First-principles data

Ti₄MgC₂N₃ (Immm), ion: Cu, by: interstitial, directions: 1; r2SCAN (on a learned potential's structures, which DFT didn't relax again where its forces were small, with any size correction from that potential's own relaxations); migration barrier for interstitial Cu along the easiest path 1.13 eV
BeB₂O₄ (Cc), ion: Cu, by: interstitial, directions: 1; r2SCAN (on a learned potential's structures, which DFT didn't relax again where its forces were small, with any size correction from that potential's own relaxations); migration barrier for interstitial Cu along the easiest path 3.82 eV
Ga₂Ca₃Te₂O₁₂ (I4₁/acd), ion: Cu, by: interstitial, directions: 1; r2SCAN (on a learned potential's structures, which DFT didn't relax again where its forces were small, with any size correction from that potential's own relaxations); migration barrier for interstitial Cu along the easiest path 4.13 eV
V₄Mn₃Ni₃O₁₆ (R32), ion: Cu, by: interstitial, directions: 1; r2SCAN+U (on a learned potential's structures, which DFT didn't relax again where its forces were small, with any size correction from that potential's own relaxations); migration barrier for interstitial Cu along the easiest path 2.39 eV
LiNa₁₄ (P4₂/mnm), ion: Cu, by: interstitial, directions: 1; r2SCAN (on a learned potential's structures, which DFT didn't relax again where its forces were small, with any size correction from that potential's own relaxations); migration barrier for interstitial Cu along the easiest path 0.27 eV
pyroxmangite (manganese metasilicate) (P1̄); r2SCAN+U (on a learned potential's structures, which DFT didn't relax again where its forces were small, with any size correction from that potential's own relaxations) (remark: here with no correction for the supercell's size); migration barrier for interstitial Cu along the easiest path 0.95 eV
CrPO₄ (chromium phosphate) (Imma); r2SCAN (on a learned potential's structures, which DFT didn't relax again where its forces were small, with any size correction from that potential's own relaxations); migration barrier for interstitial Cu along the easiest path 0.44 eV
Ho2Ge2O7 (Fd-3m), ion: Cu, by: interstitial, directions: 1; r2SCAN (on a learned potential's structures, which DFT didn't relax again where its forces were small, with any size correction from that potential's own relaxations); migration barrier for interstitial Cu along the easiest path 1.93 eV
V₂Ta₂Mg₂O₉ (P3̄c1), ion: Cu, by: interstitial, directions: 1; r2SCAN (on a learned potential's structures, which DFT didn't relax again where its forces were small, with any size correction from that potential's own relaxations); migration barrier for interstitial Cu along the easiest path 1.94 eV
Gd₂Si₂O₇ (gadolinium pyrosilicate) (P4₁2₁2), ion: Cu, by: interstitial, directions: 1; r2SCAN (on a learned potential's structures, which DFT didn't relax again where its forces were small, with any size correction from that potential's own relaxations); migration barrier for interstitial Cu along the easiest path 1.24 eV
γ-germanium nitride; r2SCAN (on a learned potential's structures, which DFT didn't relax again where its forces were small, with any size correction from that potential's own relaxations) (remark: here with no correction for the supercell's size); migration barrier for interstitial Cu along the easiest path 1.01 eV
Mo₂Zn₃O₉ (P2₁/m); r2SCAN (on a learned potential's structures, which DFT didn't relax again where its forces were small, with any size correction from that potential's own relaxations); migration barrier for interstitial Cu along the easiest path 0.34 eV